Calculated properties

Q: What does r²SCAN+rVV10 give for Sc5Te4Se4 (R3m)?
A: The net moment is 0.00 μB/atom.

Task: estimate the r2SCAN result for the (12-2) surface of TiPd4Zn3 (P21/m).
Answer: work function 4.68 eV

Task: estimate the r2SCAN result for the (100) surface of Y3Sb5O12 (I-43m).
Answer: surface energy 0.97 J/m2

Q: What does the study of a defect (r²SCAN+rVV10, against HSE06's band edges) give for a nitrogen dopant on an oxygen site (NO) in Li2NdCuOSeS (#59)?
A: The defect's formation energy in mid-gap, under the growth that favours it is 2.16 eV.

Task: estimate the r²SCAN+U result for La2Mg17O20 (#63).
Answer: net moment 0.00 μB/atom

Task: estimate the r2SCAN result for WMnIr2 (Pmma).
Answer: bulk modulus 259 GPa

Q: What does r2SCAN give for SrGeF6 (R-3)?
A: The hole self-trapping energy is 1.60 eV and the depth of the self-trapped hole's level is 4.22 eV.

Q: What does r2SCAN give for Zr5AgIn2(110) (#140)?
A: The work function is 3.83 eV.

Task: estimate the r²SCAN+rVV10 result for W5NiSi10P20 (#36).
Answer: net moment 0.00 μB/atom

Q: What does r²SCAN+U give for GdFe15InSi15O48 (#1)?
A: The volume is 11.2 Å³/atom.

Q: What does r²SCAN+U give for Rb2CoTe3O12 (#212)?
A: The bulk modulus is 123 GPa.

Task: estimate the r2SCAN result for SrPtSb (#187).
Answer: shear modulus 28 GPa and Young's modulus 73 GPa

Task: estimate the r2SCAN result for ZnHfN2 (#156).
Answer: electronic permittivity by r2SCAN 7.46

Q: What does B3LYP give for Ca15Sn16RuO48 (R3)?
A: The volume is 13.7 Å³/atom.

Task: estimate the HSE06 result for BiCuS2 (#156).
Answer: calculated least direct gap 1.04 eV and calculated band gap with spin-orbit coupling 0.47 eV
In experiments on BiCuS2 (Pnma), the band gap is 1.65 eV and the band gap is 1.65 eV (approximate value).

Task: estimate the the study of a defect (r²SCAN, against HSE06's band edges) result for a cadmium dopant on an indium site (CdIn) in ordered AgIn0.5Al0.5O2 (#164).
Answer: defect's formation energy in mid-gap, under the growth that favours it 0.93 eV